* LuInTe (space group P4/nmm): r²SCAN+rVV10 density 8.68 g/cm³, energy above competing phases 176 meV/atom, cohesive energy 4.13 eV/atom, states at Fermi level 0.75 per eV per atom
* SrCu2Ga (space group R-3m), wavelength: 555, thickness: 10: PBEsol redness a* -3, yellowness b* 12, chroma C* 12, share of sunlight that a flat surface absorbs 33 %, transmittance of daylight through a film 10 nm thick 50 %, width of the hyperbolic range of photon energy 0.00 eV
* Al3VO7 (space group R3m): r²SCAN, at 300 K with vibrations volume at 300 K with vibrations by r2SCAN 11.00 Å³ per atom
* LiAsF6 (space group Fm-3m): r2SCAN density 3.08 g/cm³, energy above competing phases 16 meV/atom, cohesive energy 3.79 eV/atom
* PaO2Br (space group Cmcm): HSE06 computed least direct gap 3.95 eV
* L21 LaAg2In, compare: mixture: LDA against the same mixture energy in LDA above the mixture of its competing phases 14 meV per atom
* La4C3 (space group I-43d): HSE06 formation energy 0.0 eV/atom
* TiWC2 (space group P63/mmc): r2SCAN formation energy -0.4 eV/atom
* KMoO3 (space group Pm-3m): r2SCAN (remark: the magnetic order is undecided) magnetic moment 0.0 μB/atom
* YCuTe2 (space group P3m1): HSE06 computed least direct gap 2.10 eV
* TcIrB4 (space group Pmma): r²SCAN+rVV10 density 10.19 g/cm³, energy above competing phases 13 meV/atom, cohesive energy 6.88 eV/atom, states at Fermi level 0.29 per eV per atom
* ZrSiS (space group P4/nmm): phonons alone in r²SCAN, at 300 K mean free path of electrons at 300 K in r2SCAN 26.7 nm
* TlSnCl3 (space group Cmc21): r²SCAN+rVV10 magnetic moment 0.0 μB/atom
* Pd2AgH2 (space group P3m1): r2SCAN density 9.72 g/cm³, energy above competing phases 11 meV/atom, states at Fermi level 0.25 per eV per atom
* WI6 (space group P-31m): rev-vdW-DF2 magnetic moment 0.0 μB/atom
* LuSnGe (space group Cmcm): r2SCAN volume 22 Å³/atom